1. Mo6IrPt [Pm-3], neutral Ir-on-Pt antisite, 32-atom cell, from the pure elements: DFT (PBEsol) defect formation energy 0.02 eV
2. Y3TiGa12 [P4/mmm], neutral native Ga interstitial, 32-atom cell, chemical potentials of the pure elements: SCAN+rVV10 (remark: doubtful: it includes the strain energy of another functional's geometry) defect formation energy 0.35 eV
3. Sr2Pt3AuGe4 [P-4m2], neutral Pt-site vacancy (4-fold site), 30-atom cell, chemical potentials of the pure elements: r2SCAN+SOC (remark: doubtful: it includes the strain energy of another functional's geometry) defect formation energy 0.97 eV
4. Ga4Al3P4As3 [R3m], neutral Al-site vacancy (site 1 of 3), 42-atom cell, chemical potentials of the pure elements: PET-OMat-S (machine-learned potential) defect formation energy 4.69 eV
5. CoC6N6H3 (hexacyanocobaltic acid) [P-31m], neutral H-site vacancy, 32-atom cell, chemical potentials of the pure elements: SevenNet-0 (machine-learned potential) defect formation energy 2.45 eV
6. hafnium indium carbide MAX phase, neutral C-site vacancy, 32-atom cell, chemical potentials of the pure elements: r2SCAN meta-GGA defect formation energy 3.86 eV
7. Y3AgIn3Ge2 [P31m], neutral Ag interstitial, 27-atom cell, from the pure elements: r2SCAN+rVV10 defect formation energy 2.98 eV
8. YIn6GaN8 [P-42m], neutral Y on the In site (site 2 of 3), 32-atom cell, chemical potentials of the pure elements: DFT (PBEsol) defect formation energy -2.81 eV
9. PtPd2Ag3 [P-3m1], neutral Ag vacancy, 36-atom cell, from the pure elements: PET-OMat-S (machine-learned potential) defect formation energy 1.17 eV
10. ordered Sn0.5Ge0.5Se [Cm], neutral Se-site vacancy (site 3 of 8), 48-atom cell, chemical potentials of the pure elements: r2SCAN meta-GGA (remark: doubtful: it includes the strain energy of another functional's geometry) defect formation energy 2.19 eV
11. ZrPtSSe3 [Pm], neutral Pt on the Zr site, 24-atom cell, chemical potentials of the pure elements: r2SCAN+D3(BJ) defect formation energy 3.39 eV
12. Sc2Pt9Zn [P4/mmm], neutral Pt-site vacancy (site 1 of 4), 24-atom cell, chemical potentials of the pure elements: r2SCAN+SOC (remark: doubtful: it includes the strain energy of another functional's geometry) defect formation energy 1.69 eV
13. ordered In0.625Ga0.375Te [I4/mmm], neutral interstitial H, 32-atom cell, chemical potentials of the pure elements: r2SCAN meta-GGA defect formation energy 0.35 eV
14. NbAuAl2 [P4/mmm], neutral Al on the Nb site, 32-atom cell, chemical potentials of the pure elements: HSE06 hybrid DFT (remark: doubtful: it includes the strain energy of another functional's geometry) defect formation energy 2.36 eV
15. MgAu2ZnAl [P3m1], neutral Zn on the Mg site, 30-atom cell, chemical potentials of the pure elements: r2SCAN-L (remark: doubtful: it includes the strain energy of another functional's geometry) defect formation energy 0.62 eV
16. La4GeAsS2 [P2/m], neutral S-site vacancy (site 2 of 2), 32-atom cell, chemical potentials of the pure elements: DFT-LDA (remark: doubtful: it includes the strain energy of another functional's geometry) defect formation energy 4.96 eV